crystal	case	functional	remark	result
neutral Cl atom interacting with a neutral Cu atom in vacuum	lowest state found, head-on (180° c.m. scattering), c.m. energies	scalar-relativistic PBE0	not checked against measurements	minimum internuclear distance at a collision energy of 1 eV 1.536 angstrom; minimum internuclear distance at a collision energy of 3 eV 1.474 angstrom; minimum internuclear distance at a collision energy of 10 eV 1.337 angstrom; minimum internuclear distance at a collision energy of 30 eV 1.143 angstrom; minimum internuclear distance at a collision energy of 100 eV 0.894 angstrom; minimum internuclear distance at a collision energy of 300 eV 0.691 angstrom
neutral Sn atom interacting with a neutral Ba atom in vacuum	lowest state found, head-on (180° c.m. scattering), c.m. energies	scalar-relativistic r2SCAN	not checked against measurements	minimum internuclear distance at a collision energy of 1 eV 2.314 angstrom; minimum internuclear distance at a collision energy of 3 eV 2.154 angstrom; minimum internuclear distance at a collision energy of 10 eV 1.905 angstrom; minimum internuclear distance at a collision energy of 30 eV 1.625 angstrom; minimum internuclear distance at a collision energy of 100 eV 1.292 angstrom; minimum internuclear distance at a collision energy of 300 eV 1.011 angstrom
neutral C atom interacting with a neutral Ga atom in vacuum	lowest state found, head-on (180° c.m. scattering), c.m. energies	scalar-relativistic ωB97M-V	not checked against measurements	minimum internuclear distance at a collision energy of 1 eV 1.454 angstrom; minimum internuclear distance at a collision energy of 3 eV 1.371 angstrom; minimum internuclear distance at a collision energy of 10 eV 1.204 angstrom; minimum internuclear distance at a collision energy of 30 eV 0.994 angstrom; minimum internuclear distance at a collision energy of 100 eV 0.739 angstrom; minimum internuclear distance at a collision energy of 300 eV 0.541 angstrom
neutral Cl atom interacting with a neutral Mo atom in vacuum	lowest state found, head-on (180° c.m. scattering), c.m. energies	scalar-relativistic Hartree-Fock	not checked against measurements	minimum internuclear distance at a collision energy of 1000 eV 0.548 angstrom; minimum internuclear distance at a collision energy of 3000 eV 0.3748 angstrom
neutral P atom interacting with a neutral Au atom in vacuum	lowest state found, head-on (180° c.m. scattering), c.m. energies	scalar-relativistic CCSD(T)	not checked against measurements	minimum internuclear distance at a collision energy of 1 eV 1.748 angstrom; minimum internuclear distance at a collision energy of 3 eV 1.669 angstrom; minimum internuclear distance at a collision energy of 10 eV 1.510 angstrom; minimum internuclear distance at a collision energy of 30 eV 1.307 angstrom; minimum internuclear distance at a collision energy of 100 eV 1.056 angstrom; minimum internuclear distance at a collision energy of 300 eV 0.829 angstrom
neutral Nb atom interacting with a neutral Hf atom in vacuum	lowest state found, head-on (180° c.m. scattering), c.m. energies	scalar-relativistic Hartree-Fock	not checked against measurements; lacks spin-orbit coupling, which matters here	minimum internuclear distance at a collision energy of 3 eV 1.937 angstrom; minimum internuclear distance at a collision energy of 10 eV 1.664 angstrom; minimum internuclear distance at a collision energy of 30 eV 1.433 angstrom; minimum internuclear distance at a collision energy of 100 eV 1.168 angstrom
neutral C atom interacting with a neutral Re atom in vacuum	lowest state found, head-on (180° c.m. scattering), c.m. energies	scalar-relativistic Hartree-Fock	not checked against measurements; lacks spin-orbit coupling, which matters here	minimum internuclear distance at a collision energy of 1 eV 1.426 angstrom; minimum internuclear distance at a collision energy of 3 eV 1.362 angstrom; minimum internuclear distance at a collision energy of 10 eV 1.225 angstrom; minimum internuclear distance at a collision energy of 30 eV 1.058 angstrom; minimum internuclear distance at a collision energy of 100 eV 0.846 angstrom
neutral Be atom interacting with a neutral Xe atom in vacuum	lowest state found, head-on (180° c.m. scattering), c.m. energies	scalar-relativistic r2SCAN	not checked against measurements	minimum internuclear distance at a collision energy of 1 eV 2.389 angstrom; minimum internuclear distance at a collision energy of 3 eV 1.938 angstrom; minimum internuclear distance at a collision energy of 10 eV 1.528 angstrom; minimum internuclear distance at a collision energy of 30 eV 1.204 angstrom; minimum internuclear distance at a collision energy of 100 eV 0.857 angstrom; minimum internuclear distance at a collision energy of 300 eV 0.605 angstrom
neutral Sc atom interacting with a neutral Rh atom in vacuum	lowest state found, head-on (180° c.m. scattering), c.m. energies	scalar-relativistic r2SCAN	not checked against measurements	minimum internuclear distance at a collision energy of 1 eV 1.520 angstrom; minimum internuclear distance at a collision energy of 3 eV 1.477 angstrom; minimum internuclear distance at a collision energy of 10 eV 1.376 angstrom; minimum internuclear distance at a collision energy of 30 eV 1.223 angstrom; minimum internuclear distance at a collision energy of 100 eV 1.005 angstrom; minimum internuclear distance at a collision energy of 300 eV 0.800 angstrom
an isolated pair of neutral Co and Br atoms	lowest electronic state found, head-on collision, by centre-of-mass energy	scalar-relativistic MP2	not checked against measurements	minimum internuclear distance at a collision energy of 1000 eV 0.570 angstrom
neutral Sc atom interacting with a neutral Tl atom in vacuum	lowest state found, head-on (180° c.m. scattering), c.m. energies	scalar-relativistic Hartree-Fock	not checked against measurements; lacks spin-orbit coupling, which matters here	minimum internuclear distance at a collision energy of 1 eV 2.425 angstrom; minimum internuclear distance at a collision energy of 3 eV 2.154 angstrom; minimum internuclear distance at a collision energy of 10 eV 1.817 angstrom; minimum internuclear distance at a collision energy of 30 eV 1.493 angstrom; minimum internuclear distance at a collision energy of 100 eV 1.159 angstrom
neutral Ti atom interacting with a neutral Cr atom in vacuum	lowest state found, head-on (180° c.m. scattering), c.m. energies	scalar-relativistic LDA	not checked against measurements	minimum internuclear distance at a collision energy of 1000 eV 0.4986 angstrom; minimum internuclear distance at a collision energy of 3000 eV 0.3338 angstrom
neutral Cd atom interacting with a neutral Hf atom in vacuum	lowest state found, head-on (180° c.m. scattering), c.m. energies	scalar-relativistic MP2	not checked against measurements; lacks spin-orbit coupling, which matters here	minimum internuclear distance at a collision energy of 1 eV 2.336 angstrom; minimum internuclear distance at a collision energy of 3 eV 2.120 angstrom; minimum internuclear distance at a collision energy of 10 eV 1.798 angstrom; minimum internuclear distance at a collision energy of 30 eV 1.504 angstrom; minimum internuclear distance at a collision energy of 100 eV 1.209 angstrom
an isolated pair of neutral P and Bi atoms	lowest electronic state found, head-on collision, by centre-of-mass energy	scalar-relativistic ωB97M-V	not checked against measurements; lacks spin-orbit coupling, which matters here	minimum internuclear distance at a collision energy of 1 eV 1.821 angstrom; minimum internuclear distance at a collision energy of 3 eV 1.751 angstrom; minimum internuclear distance at a collision energy of 10 eV 1.604 angstrom; minimum internuclear distance at a collision energy of 30 eV 1.391 angstrom; minimum internuclear distance at a collision energy of 100 eV 1.103 angstrom
neutral Be atom interacting with a neutral K atom in vacuum	lowest state found, head-on (180° c.m. scattering), c.m. energies	scalar-relativistic LDA	not checked against measurements	minimum internuclear distance at a collision energy of 1 eV 2.173 angstrom; minimum internuclear distance at a collision energy of 3 eV 1.765 angstrom; minimum internuclear distance at a collision energy of 10 eV 1.289 angstrom; minimum internuclear distance at a collision energy of 30 eV 0.992 angstrom; minimum internuclear distance at a collision energy of 100 eV 0.701 angstrom; minimum internuclear distance at a collision energy of 300 eV 0.4553 angstrom
an isolated pair of neutral Fe and La atoms	lowest electronic state found, head-on collision, by centre-of-mass energy	scalar-relativistic Hartree-Fock	not checked against measurements	minimum internuclear distance at a collision energy of 10 eV 1.682 angstrom; minimum internuclear distance at a collision energy of 30 eV 1.357 angstrom; minimum internuclear distance at a collision energy of 100 eV 1.078 angstrom; minimum internuclear distance at a collision energy of 300 eV 0.857 angstrom; minimum internuclear distance at a collision energy of 1000 eV 0.626 angstrom; minimum internuclear distance at a collision energy of 3000 eV 0.4493 angstrom
neutral Rb atom interacting with a neutral Ir atom in vacuum	lowest state found, head-on (180° c.m. scattering), c.m. energies	scalar-relativistic Hartree-Fock	not checked against measurements; lacks spin-orbit coupling, which matters here	minimum internuclear distance at a collision energy of 1 eV 2.394 angstrom; minimum internuclear distance at a collision energy of 3 eV 2.082 angstrom; minimum internuclear distance at a collision energy of 10 eV 1.740 angstrom; minimum internuclear distance at a collision energy of 30 eV 1.466 angstrom; minimum internuclear distance at a collision energy of 100 eV 1.187 angstrom
neutral Kr atom interacting with a neutral Xe atom in vacuum	lowest state found, head-on (180° c.m. scattering), c.m. energies	scalar-relativistic r2SCAN	this method missed its lab check on noble gases' repulsion below 80 eV	minimum internuclear distance at a collision energy of 1000 eV 0.696 angstrom; minimum internuclear distance at a collision energy of 3000 eV 0.4876 angstrom
an isolated pair of neutral P and Tl atoms	lowest electronic state found, head-on collision, by centre-of-mass energy	scalar-relativistic MP2	not checked against measurements; lacks spin-orbit coupling, which matters here	minimum internuclear distance at a collision energy of 1 eV 1.911 angstrom; minimum internuclear distance at a collision energy of 3 eV 1.784 angstrom; minimum internuclear distance at a collision energy of 10 eV 1.583 angstrom; minimum internuclear distance at a collision energy of 30 eV 1.349 angstrom; minimum internuclear distance at a collision energy of 100 eV 1.074 angstrom
neutral Ar atom interacting with a neutral Cu atom in vacuum	lowest state found, head-on (180° c.m. scattering), c.m. energies	scalar-relativistic MP2	not checked against measurements	minimum internuclear distance at a collision energy of 1000 eV 0.501 angstrom; minimum internuclear distance at a collision energy of 3000 eV 0.3333 angstrom
an isolated pair of neutral Ti and Pt atoms	lowest electronic state found, head-on collision, by centre-of-mass energy	scalar-relativistic CCSD(T)	not checked against measurements	minimum internuclear distance at a collision energy of 300 eV 0.854 angstrom; minimum internuclear distance at a collision energy of 1000 eV 0.636 angstrom; minimum internuclear distance at a collision energy of 3000 eV 0.4544 angstrom
an isolated pair of neutral Fe and Ir atoms	lowest electronic state found, head-on collision, by centre-of-mass energy	scalar-relativistic ωB97M-V	not checked against measurements	minimum internuclear distance at a collision energy of 300 eV 0.854 angstrom; minimum internuclear distance at a collision energy of 1000 eV 0.646 angstrom; minimum internuclear distance at a collision energy of 3000 eV 0.4691 angstrom
neutral Mo atom interacting with a neutral Sn atom in vacuum	lowest state found, head-on (180° c.m. scattering), c.m. energies	scalar-relativistic ωB97M-V	not checked against measurements	minimum internuclear distance at a collision energy of 1000 eV 0.702 angstrom; minimum internuclear distance at a collision energy of 3000 eV 0.501 angstrom
neutral Pd atom interacting with a neutral Ta atom in vacuum	lowest state found, head-on (180° c.m. scattering), c.m. energies	scalar-relativistic Hartree-Fock	not checked against measurements; lacks spin-orbit coupling, which matters here	minimum internuclear distance at a collision energy of 1 eV 2.048 angstrom; minimum internuclear distance at a collision energy of 3 eV 1.888 angstrom; minimum internuclear distance at a collision energy of 10 eV 1.648 angstrom; minimum internuclear distance at a collision energy of 30 eV 1.426 angstrom; minimum internuclear distance at a collision energy of 100 eV 1.175 angstrom
neutral Ne atom interacting with a neutral Os atom in vacuum	lowest state found, head-on (180° c.m. scattering), c.m. energies	scalar-relativistic Hartree-Fock	not checked against measurements	minimum internuclear distance at a collision energy of 300 eV 0.726 angstrom; minimum internuclear distance at a collision energy of 1000 eV 0.518 angstrom; minimum internuclear distance at a collision energy of 3000 eV 0.3542 angstrom
neutral Cr atom interacting with a neutral Se atom in vacuum	lowest state found, head-on (180° c.m. scattering), c.m. energies	scalar-relativistic PBE0	not checked against measurements	minimum internuclear distance at a collision energy of 1 eV 1.737 angstrom; minimum internuclear distance at a collision energy of 3 eV 1.659 angstrom; minimum internuclear distance at a collision energy of 10 eV 1.497 angstrom; minimum internuclear distance at a collision energy of 30 eV 1.283 angstrom; minimum internuclear distance at a collision energy of 100 eV 1.021 angstrom; minimum internuclear distance at a collision energy of 300 eV 0.787 angstrom
neutral F atom interacting with a neutral Al atom in vacuum	lowest state found, head-on (180° c.m. scattering), c.m. energies	scalar-relativistic ωB97M-V	not checked against measurements	minimum internuclear distance at a collision energy of 1 eV 1.193 angstrom; minimum internuclear distance at a collision energy of 3 eV 1.160 angstrom; minimum internuclear distance at a collision energy of 10 eV 1.078 angstrom; minimum internuclear distance at a collision energy of 30 eV 0.947 angstrom; minimum internuclear distance at a collision energy of 100 eV 0.745 angstrom; minimum internuclear distance at a collision energy of 300 eV 0.505 angstrom
neutral Si atom interacting with a neutral Tc atom in vacuum	lowest state found, head-on (180° c.m. scattering), c.m. energies	scalar-relativistic CCSD(T)	not checked against measurements	minimum internuclear distance at a collision energy of 1 eV 1.676 angstrom; minimum internuclear distance at a collision energy of 3 eV 1.609 angstrom; minimum internuclear distance at a collision energy of 10 eV 1.460 angstrom; minimum internuclear distance at a collision energy of 30 eV 1.256 angstrom; minimum internuclear distance at a collision energy of 100 eV 1.002 angstrom; minimum internuclear distance at a collision energy of 300 eV 0.762 angstrom
neutral Ge atom interacting with a neutral Sr atom in vacuum	lowest state found, head-on (180° c.m. scattering), c.m. energies	scalar-relativistic LDA	not checked against measurements	minimum internuclear distance at a collision energy of 1 eV 2.092 angstrom; minimum internuclear distance at a collision energy of 3 eV 1.917 angstrom; minimum internuclear distance at a collision energy of 10 eV 1.652 angstrom; minimum internuclear distance at a collision energy of 30 eV 1.386 angstrom; minimum internuclear distance at a collision energy of 100 eV 1.091 angstrom; minimum internuclear distance at a collision energy of 300 eV 0.835 angstrom
isolated neutral Ga–Ga atom pair	lowest state found, head-on (180° c.m. scattering), c.m. energies	scalar-relativistic LDA	not checked against measurements	minimum internuclear distance at a collision energy of 1000 eV 0.567 angstrom; minimum internuclear distance at a collision energy of 3000 eV 0.3959 angstrom
an isolated pair of neutral He and Ti atoms	lowest electronic state found, head-on collision, by centre-of-mass energy	scalar-relativistic r2SCAN	not checked against measurements; r2SCAN's free Ti atom has a configuration that isn't the lowest in CCSD(T)	minimum internuclear distance at a collision energy of 1 eV 1.565 angstrom; minimum internuclear distance at a collision energy of 3 eV 1.336 angstrom; minimum internuclear distance at a collision energy of 10 eV 1.077 angstrom; minimum internuclear distance at a collision energy of 30 eV 0.816 angstrom; minimum internuclear distance at a collision energy of 100 eV 0.548 angstrom
neutral P atom interacting with a neutral Ba atom in vacuum	lowest state found, head-on (180° c.m. scattering), c.m. energies	scalar-relativistic Hartree-Fock	not checked against measurements	minimum internuclear distance at a collision energy of 1 eV 2.251 angstrom; minimum internuclear distance at a collision energy of 3 eV 2.040 angstrom; minimum internuclear distance at a collision energy of 10 eV 1.746 angstrom; minimum internuclear distance at a collision energy of 30 eV 1.458 angstrom; minimum internuclear distance at a collision energy of 100 eV 1.144 angstrom; minimum internuclear distance at a collision energy of 300 eV 0.839 angstrom